First-principles data

monoclinic (P21/c) Hf0.5Zr0.5O2 with Lu on 6.25% of the cation sites and compensating vacancies on 1.56% of the O sites, stress-free, one quasi-random Hf15Zr15Lu2O63 cell | r²SCAN+rVV10 (remark: not checked against measurements) | E − E_Pca2_1 -32.6 meV per formula unit
monoclinic (P21/c) HfO2 with Zr on 50% of the cation sites, with the dopants filling adjacent cation planes in turn, normal to the polar phase's a axis, stress-free, Hf16Zr16O64 cell | r²SCAN+rVV10 (remark: not checked against measurements) | E − E_Pca2_1 -39.0 meV per formula unit
Si-doped t-ZrO2 (P42/nmc) with 3.12% cation substitution and 1.56% of O sites vacant, the vacancies left uncompensated, fully relaxed, single Zr31SiO63 SQS | DFT (r2SCAN) (remark: the same calculation in r2SCAN+rVV10 missed its lab check) | E − E_Pca2_1 -3.9 meV per formula unit
ZrO2 + 12.5 at.% Sc (cation basis), orthorhombic Pbca, antipolar, with 3.12% of O sites empty to balance the dopant charge, fully relaxed, single Zr28Sc4O62 SQS | DFT (r2SCAN) (remark: not checked against measurements; the polar phase is strongly distorted) | E − E_Pca2_1 0.8 meV per formula unit
antipolar orthorhombic (Pbca) Hf0.5Zr0.5O2 where Si occupies 3.12% of the cation sites and uncompensated vacancies occupy 1.56% of the O sites, fully relaxed, single Zr16Hf15SiO63 SQS | HSE06 on r²SCAN+rVV10 geometries (remark: not checked against measurements) | E − E_Pca2_1 14.8 meV per formula unit
tetragonal ZrO2 in P42/nmc with Y at 6.25% of the cation sites, compensating O vacancies at 1.56% and non-compensating O vacancies at 1.56% of the O sites, fully relaxed, single Zr30Y2O62 SQS | DFT (r2SCAN) (remark: the same calculation in r2SCAN+rVV10 missed its lab check) | E − E_Pca2_1 -3.5 meV per formula unit
non-polar Pbcn-phase HfO2:Sn (6.25% cation-site substitution) with uncompensated vacancies on 3.12% of the O sites, fully relaxed, single Hf30Sn2O62 SQS | r²SCAN+rVV10 (remark: not checked against measurements) | E − E_Pca2_1 68.4 meV per formula unit
antipolar orthorhombic (Pbca) Hf0.5Zr0.5O2 with Gd on 6.25% of the cation sites and F on 3.12% of the anion sites, stress-free, one quasi-random Hf15Zr15Gd2O62F2 cell | DFT (LDA) (remark: not checked against measurements) | E − E_Pca2_1 -13.1 meV per formula unit
antipolar orthorhombic (Pbca) ZrO2 with Fe on 18.8% of the cation sites and compensating vacancies on 4.69% of the O sites, stress-free, one quasi-random Zr26Fe6O61 cell | DFT (LDA) (remark: not checked against measurements) | E − E_Pca2_1 -12.0 meV per formula unit
antipolar Hf0.5Zr0.5O2 (orthorhombic, Pbca, No. 61) with cation-site occupancies of 12.5% La and 6.25% Ti and a compensating O-site vacancy fraction of 3.12%, fully relaxed, single Hf13Zr13La4Ti2O62 SQS | DFT (PBEsol) (remark: not checked against measurements) | E − E_Pca2_1 -13.8 meV per formula unit
P21/c-phase ZrO2 with 6.25% of cation sites Al, 3.12% of cation sites Ge and 1.56% of O sites vacant to compensate charge, fully relaxed, single Zr29Al2GeO63 SQS | DFT (LDA) (remark: not checked against measurements; the polar phase is strongly distorted) | E − E_Pca2_1 -22.3 meV per formula unit
tetragonal P42/nmc HfO2 with Ta substituting 12.5% of the cation sites and N substituting 6.25% of the anion sites, fully relaxed, single Hf28Ta4O60N4 SQS | HSE06 on r²SCAN+rVV10 geometries (remark: the same calculation in r2SCAN+rVV10 missed its lab check; the tetragonal cell is distorted, and is tetragonal only on average) | E − E_Pca2_1 52.7 meV per formula unit
Ga,F-codoped monoclinic Hf0.5Zr0.5O2 (P21/c) with Ga on 3.12% of cation sites and F on 1.56% of anion sites, fully relaxed, single Zr16Hf15GaO63F SQS | DFT (LDA) (remark: not checked against measurements) | E − E_Pca2_1 -42.3 meV per formula unit
P21/c-phase HfO2 with 3.12% of cation sites La, 3.12% of cation sites Gd and 1.56% of O sites vacant to compensate charge, fully relaxed, single Hf30LaGdO63 SQS | DFT (r2SCAN) (remark: not checked against measurements) | E − E_Pca2_1 -40.2 meV per formula unit
HfO2:Y (12.5 cat%) in the monoclinic P21/c phase with compensating V_O on 3.12% of sites, fully relaxed, single Hf28Y4O62 SQS | DFT (r2SCAN) (remark: not checked against measurements) | E − E_Pca2_1 -35.2 meV per formula unit
m-phase Hf0.5Zr0.5O2 (P21/c), Sn dopant at 6.25% of cation sites, non-charge-compensated O vacancies at 1.56% of O sites, fully relaxed, single Hf15Zr15Sn2O63 SQS | r²SCAN+rVV10 (remark: not checked against measurements) | E − E_Pca2_1 -25.0 meV per formula unit
P21/c-phase Hf0.5Zr0.5O2 with 6.25% of cation sites La, 6.25% of cation sites Ga and 3.12% of O sites vacant to compensate charge, fully relaxed, single Hf14Zr14La2Ga2O62 SQS | DFT (PBEsol) (remark: not checked against measurements) | E − E_Pca2_1 -28.7 meV per formula unit
tungsten-doped monoclinic HfO2, S.G. P21/c, cation-site fractions 6.25% W and 3.12% compensating vacancies, fully relaxed, single Hf29W2O64 SQS | r²SCAN+rVV10 (remark: not checked against measurements) | E − E_Pca2_1 -46.4 meV per formula unit
tetragonal P42/nmc HfO2 with Sm substituting 12.5% of the cation sites and charge-compensating vacancies on 3.12% of the O sites, fully relaxed, single Hf28Sm4O62 SQS | HSE06 on r²SCAN+rVV10 geometries (remark: the same calculation in r2SCAN+rVV10 missed its lab check; the tetragonal cell is distorted, and is tetragonal only on average; nearer to cubic than to tetragonal) | E − E_Pca2_1 -13.2 meV per formula unit
P21/c-phase ZrO2 with 6.25% of cation sites Gd, 3.12% of cation sites Ge and 1.56% of O sites vacant to compensate charge, fully relaxed, single Zr29Gd2GeO63 SQS | DFT (r2SCAN) (remark: not checked against measurements) | E − E_Pca2_1 -35.0 meV per formula unit
tetragonal (P42/nmc) ZrO2 with La on 6.25% of the cation sites, Ga on 6.25% of the cation sites and compensating vacancies on 3.12% of the O sites, stress-free, one quasi-random Zr28La2Ga2O62 cell | r²SCAN+rVV10 (remark: this method missed its lab check; the polar phase is strongly distorted) | E − E_Pca2_1 -34.0 meV per formula unit
Hf0.5Zr0.5O2 in the centrosymmetric orthorhombic Pbcn structure with gadolinium substituting for 3.12% of the cations and fluorine for 1.56% of the anions, fully relaxed, single Zr16Hf15GdO63F SQS | DFT (PBEsol) (remark: not checked against measurements) | E − E_Pca2_1 89.0 meV per formula unit
P21/c-phase ZrO2 with 6.25% of cation sites La, 3.12% of cation sites Ce and 1.56% of O sites vacant to compensate charge, fully relaxed, single Zr29La2CeO63 SQS | DFT (r2SCAN) (remark: not checked against measurements) | E − E_Pca2_1 -20.7 meV per formula unit
monoclinic P21/c ZrO2 co-doped with Lu (6.25%) and Ta (6.25%) on the cation sublattice, fully relaxed, single Zr28Lu2Ta2O64 SQS | DFT (r2SCAN) (remark: not checked against measurements) | E − E_Pca2_1 -47.2 meV per formula unit
antipolar ZrO2 (orthorhombic, Pbca, No. 61) with cation-site occupancies of 6.25% Gd and 6.25% Sc and a compensating O-site vacancy fraction of 3.12%, fully relaxed, single Zr28Gd2Sc2O62 SQS | r²SCAN+rVV10 (remark: not checked against measurements; a more distorted form of the stress-free polar phase is lower) | E − E_Pca2_1 -6.7 meV per formula unit
monoclinic (P21/c) HfO2 with Pb on 6.25% of the cation sites and compensating vacancies on 3.12% of the O sites, stress-free, one quasi-random Hf30Pb2O62 cell | DFT (PBEsol) (remark: not checked against measurements) | E − E_Pca2_1 -24.5 meV per formula unit
tetragonal P42/nmc Hf0.5Zr0.5O2 with Ta substituting 6.25% of the cation sites and N substituting 3.12% of the anion sites, fully relaxed, single Hf15Zr15Ta2O62N2 SQS | HSE06 on r²SCAN+rVV10 geometries (remark: the same calculation in r2SCAN+rVV10 missed its lab check) | E − E_Pca2_1 50.5 meV per formula unit
tetragonal (P42/nmc) Hf0.5Zr0.5O2 with Gd on 6.25% of the cation sites, Ga on 6.25% of the cation sites and compensating vacancies on 3.12% of the O sites, stress-free, one quasi-random Hf14Zr14Gd2Ga2O62 cell | r²SCAN+rVV10 (remark: this method missed its lab check) | E − E_Pca2_1 -22.1 meV per formula unit
12.5 cat.% Y + 6.25 cat.% Ce co-doped tetragonal ZrO2 (P42/nmc) with compensating O vacancies on 3.12% of O sites, fully relaxed, single Zr26Y4Ce2O62 SQS | DFT (r2SCAN) (remark: the same calculation in r2SCAN+rVV10 missed its lab check; the polar phase is strongly distorted; the tetragonal cell has distorted in this method) | E − E_Pca2_1 -32.0 meV per formula unit
Hf0.5Zr0.5O2:Sc (6.25 cat%) in the monoclinic P21/c phase with compensating V_O on 1.56% of sites, fully relaxed, single Hf15Zr15Sc2O63 SQS | DFT (PBEsol) (remark: not checked against measurements) | E − E_Pca2_1 -55.3 meV per formula unit
La,Ta co-doped antipolar orthorhombic Pbca HfO2 with 6.25% La and 6.25% Ta on the cation sites, fully relaxed, single Hf28La2Ta2O64 SQS | DFT (PBEsol) (remark: not checked against measurements) | E − E_Pca2_1 -15.8 meV per formula unit
P21/c-phase ZrO2 with 6.25% of cation sites Al, 6.25% of cation sites Sc and 3.12% of O sites vacant to compensate charge, fully relaxed, single Zr28Al2Sc2O62 SQS | r²SCAN+rVV10 (remark: not checked against measurements; a more distorted form of the stress-free polar phase is lower) | E − E_Pca2_1 -38.1 meV per formula unit